DFT results

| Crystal | Case | Method | Remark | e²qQ/h (⁹¹Zr) [MHz] |
|---|---|---|---|---|
| monoclinic zirconia | Y-H pair (Y_{Zr}–Hᵢ), charge -1, spin 1/2, about C1 symmetry, nucleus: Zr with 7 O at 2.05 to 2.29 Å, 5.7 Å from the atom with the most spin | PBEsol on HSE06 geometries | not checked against measurements; this charge is never the stable one | -24.8 |